When a germanium atom occupying a carbon lattice site (Ge_C) (next to 3 Mo and 1 W) in W2MoSiC4 in P3m1, trigonal (1 out of 16) is calculated with HSE06, the density of states within about 0.4 eV of the Fermi level is 0.330 states/eV per atom.
When Ba2AgGa4Ge3 in C222, orthorhombic is calculated with PBEsol, the density of states within about 0.4 eV of the Fermi level is 0.353 states/eV per atom.
When a gallium atom occupying a tin lattice site (Ga_Sn) in LaPt3Sn in P2, monoclinic (1 out of 6) is calculated with PBEsol (remark: doubtful: it relaxed to a cell whose proportions differ from the given one's by over 8%), the density of states within about 0.4 eV of the Fermi level is 0.409 states/eV per atom.
We ran r2SCAN+SOC on a platinum atom occupying a rhodium lattice site (Pt_Rh) in HfRhNi4 in F-43m, cubic (1 out of 4) and found that its density of states within about 0.4 eV of the Fermi level is 1.158 states/eV per atom.
We ran r2SCAN on a zinc atom occupying a cobalt lattice site (Zn_Co) (next to 4 Co and 8 Ni) in Co3Ni4 in I4/mmm, tetragonal (16.7% Zn doping) and found that its density of states within about 0.4 eV of the Fermi level is 0.944 states/eV per atom, its spin polarisation near the Fermi level is -69.18 %, its net spin moment of the cell is 14.27 μB and its largest spin moment on one atom is 1.963 μB.
We ran r2SCAN on a neutral selenium self-interstitial (Se_i) in ScGeSe in P4/nmm, tetragonal (24 atoms/cell) and found that its density of states within about 0.4 eV of the Fermi level is 0.202 states/eV per atom.
When a neutral Ga vacancy (5-fold site) in BaIrPtGa2 in P4/nmm (30-atom cell) is calculated with r2SCAN, the density of states within about 0.4 eV of the Fermi level is 0.496 states/eV per atom.
We ran HSE06 on Y substituting for Sr in SrZnSb2 in P4/nmm (1 in 8) (remark: doubtful) and found that its density of states within about 0.4 eV of the Fermi level is 0.159 states/eV per atom.
When Co4Cu7Al in Cm, monoclinic is calculated with r2SCAN, the density of states within about 0.4 eV of the Fermi level is 0.602 states/eV per atom, the spin polarisation near the Fermi level is -49.00 % and the largest spin moment on one atom is 1.749 μB.
We ran vdW-DF on a neutral lanthanum monovacancy (V_La) (site 2 of 2) in La3Rh9P2 in P-3m1, trigonal (28 atoms/cell) and found that its density of states within about 0.4 eV of the Fermi level is 0.808 states/eV per atom.
We ran r2SCAN on a neutral C interstitial in W4C3 in R-3m (28-atom cell) and found that its density of states within about 0.4 eV of the Fermi level is 0.448 states/eV per atom.
When a neutral Ta vacancy (site 2 of 2) in TaWMoP3 in Pmm2 (48-atom cell) is calculated with PBEsol, the density of states within about 0.4 eV of the Fermi level is 0.380 states/eV per atom.
When Zr substituting for Ti in MgTi2Nb in P4/mmm (1 in 16) is calculated with HISS, the density of states within about 0.4 eV of the Fermi level is 0.900 states/eV per atom.
We ran r2SCAN+SOC on a phosphorus atom occupying a sulfur lattice site (P_S) (site 4 of 4) in TaWS4 in R3m, rhombohedral (1 out of 16) and found that its density of states within about 0.4 eV of the Fermi level is 0.310 states/eV per atom.
When a phosphorus atom occupying a copper lattice site (P_Cu) in distrontium cuprate in Immm, orthorhombic (1 out of 5) is calculated with BEEF-vdW, the density of states within about 0.4 eV of the Fermi level is 0.119 states/eV per atom.
We ran rev-vdW-DF2 on neutral antisite nickel on the rhodium sublattice (Ni_Rh) (site 1 of 3) in Nb2Rh3Ni3 in Pmmm, orthorhombic (32 atoms/cell) and found that its density of states within about 0.4 eV of the Fermi level is 0.581 states/eV per atom.
We ran HSE06 on ScHf2Pt9 in P4/mmm, tetragonal and found that its density of states within about 0.4 eV of the Fermi level is 0.289 states/eV per atom.
We ran r2SCAN-L on a hafnium atom occupying a tantalum lattice site (Hf_Ta) in Ta2Nb2MoP5 in P-6m2, hexagonal (1 out of 6) and found that its density of states within about 0.4 eV of the Fermi level is 0.301 states/eV per atom.
We ran r2SCAN on I substituting for Te in Y4GeBi2Te in P2/m (1 in 4) and found that its density of states within about 0.4 eV of the Fermi level is 0.198 states/eV per atom.
When a cadmium atom occupying a magnesium lattice site (Cd_Mg) in half-Heusler MgNiSb in F-43m, cubic (25% Cd doping) is calculated with r2SCAN, the density of states within about 0.4 eV of the Fermi level is 0.483 states/eV per atom.
When a cadmium atom occupying a silicon lattice site (Cd_Si) in D88 Zr5Si3 (1 out of 12) is calculated with HSE06, the density of states within about 0.4 eV of the Fermi level is 0.383 states/eV per atom.
We ran r2SCAN+rVV10 on a palladium atom occupying a cobalt lattice site (Pd_Co) in A15 V3Co (1 out of 8) (remark: doubtful: the average over energy may be far from the value at the Fermi level itself, and can even change the other way) and found that its density of states within about 0.4 eV of the Fermi level is 0.996 states/eV per atom.
When Ti4AgC3 in P6_3/mmc, hexagonal is calculated with rev-vdW-DF2, the density of states within about 0.4 eV of the Fermi level is 0.483 states/eV per atom.
We ran rMS-RPBEl on SrMg2PtSi in I4mm and found that its density of states within about 0.4 eV of the Fermi level is 0.411 states/eV per atom.
We ran GAM on a neutral titanium monovacancy (V_Ti) (12-fold site) in Ti3B2 in P4/mbm, tetragonal (30 atoms/cell) and found that its density of states within about 0.4 eV of the Fermi level is 0.797 states/eV per atom.
When a lead atom occupying a tin lattice site (Pb_Sn) (next to 3 Ni and 3 Pd) in PdAuNiSn2 in P3m1, trigonal (1 out of 12) is calculated with r2SCAN+SOC, the density of states within about 0.4 eV of the Fermi level is 0.360 states/eV per atom.
When MgPd2 in Pnma, orthorhombic is calculated with MGGAC, the density of states within about 0.4 eV of the Fermi level is 0.298 states/eV per atom.
When TaCoTe5 in Cmcm, orthorhombic is calculated with rVV10, the density of states within about 0.4 eV of the Fermi level is 0.644 states/eV per atom, the shear modulus (Hill average) is 17.91 GPa, the Young's modulus (Hill average) is 46.77 GPa and the Poisson's ratio (Hill average) is 0.306.
When an aluminum atom occupying a silicon lattice site (Al_Si) in Mg2Pd3Si in R-3m, rhombohedral (1 out of 4) is calculated with HSE06, the density of states within about 0.4 eV of the Fermi level is 0.222 states/eV per atom.
We ran r2SCAN+rVV10 on an iron atom occupying a nickel lattice site (Fe_Ni) (site 3 of 4) in Ti2MoNi9 in P4/mmm, tetragonal (1 out of 36) and found that its density of states within about 0.4 eV of the Fermi level is 0.917 states/eV per atom.
When Sr2IrNi in R3m is calculated with PBEsol, the density of states within about 0.4 eV of the Fermi level is 1.180 states/eV per atom.
We ran HSE06 on a neutral hafnium monovacancy (V_Hf) (site 2 of 3) in Hf5NbRu6 in Immm, orthorhombic (24 atoms/cell) and found that its density of states within about 0.4 eV of the Fermi level is 0.189 states/eV per atom.